Computed values

With r²SCAN, we obtain for Ni4Cu9Al11 [Cmmm] a number of electrons in occupied 3d states per Ni atom of 9.0, an occupied Ni 3d band center relative to the Fermi level of -2.47 eV, a number of electrons in occupied 3d states per Cu atom of 9.7, an occupied Cu 3d band center relative to the Fermi level of -3.89 eV, a number of electrons in occupied 3p states per Al atom of 2.5 and an occupied Al 3p band center relative to the Fermi level of -4.39 eV.
Calculations on orthorhombic CaBi2(O2)(PO4)2 [#43] with r²SCAN yield a number of electrons in occupied 2p states per O atom of 5.0 and a band center ε_2p − E_VBM of occupied O states of -4.02 eV.
With r²SCAN, we obtain for tetragonal SrAg2Ga2 [#139] a number of electrons in occupied 4d states per Ag atom of 9.8, an occupied Ag 4d band center relative to the Fermi level of -5.15 eV, a number of electrons in occupied 4s states per Ga atom of 1.4, an occupied Ga 4s band center relative to the Fermi level of -6.41 eV, a number of electrons in occupied 4p states per Ga atom of 2.7 and an occupied Ga 4p band center relative to the Fermi level of -2.42 eV.
With r²SCAN, we obtain for triclinic Rh2PdAl8 [#2] a number of electrons in occupied 4d states per Rh atom of 8.5, an occupied Rh 4d band center relative to the Fermi level of -3.12 eV, a number of electrons in occupied 4d states per Pd atom of 9.3, an occupied Pd 4d band center relative to the Fermi level of -4.04 eV, a number of electrons in occupied 3p states per Al atom of 2.1 and an occupied Al 3p band center relative to the Fermi level of -3.99 eV.
With r²SCAN+U, we obtain for triclinic Ca4Al3CrSiBO14 [#1] a number of electrons in occupied 3p states per Al atom of 0.7, a band center ε_3p − E_VBM of occupied Al states of -4.55 eV, a number of electrons in occupied 3d states per Cr atom of 4.0, a band center ε_3d − E_VBM of occupied Cr states of -3.56 eV, a number of electrons in occupied 3p states per Si atom of 0.9 and a band center ε_3p − E_VBM of occupied Si states of -5.57 eV.
With r²SCAN, we obtain for tetragonal In14SnBi [#123] a number of electrons in occupied 5s states per In atom of 1.3, an occupied In 5s band center relative to the Fermi level of -4.45 eV, a number of electrons in occupied 5p states per In atom of 1.7, an occupied In 5p band center relative to the Fermi level of -3.64 eV, a number of electrons in occupied 5s states per Sn atom of 1.6 and an occupied Sn 5s band center relative to the Fermi level of -6.54 eV.
With r²SCAN, we obtain for orthorhombic Rh6Cu5Sb [#65] a number of electrons in occupied 5p states per Sb atom of 3.2 and an occupied Sb 5p band center relative to the Fermi level of -5.10 eV.
Calculations on orthorhombic Zr4Cr2Ge5 [#72] with r²SCAN yield a number of electrons in occupied 4d states per Zr atom of 3.1, an occupied Zr 4d band center relative to the Fermi level of -2.40 eV, a number of electrons in occupied 3d states per Cr atom of 5.0, an occupied Cr 3d band center relative to the Fermi level of -2.39 eV, a number of electrons in occupied 4s states per Ge atom of 1.4 and an occupied Ge 4s band center relative to the Fermi level of -9.17 eV.